Calculated properties

yttrium lutetium aluminum oxide (YLuAl₂O₆) in P-3m1, #164 | MACE-MPA-0 (machine-learned potential) | formation energy: -3.43 eV/atom